Co3PdSi4 in R3, +1% uniaxial strain along [0001] | DFT-PBE | lattice parameter a 6.369 Å | unit cell dimension c 8.037 Å | crystallographic density Dx 6.979 g/cc | nearest-neighbor distance averaged over all atoms 2.349 Å | minimum first-shell distance around Co 2.335 Å | longest center-to-vertex distance in the Co coordination polyhedron 2.844 Å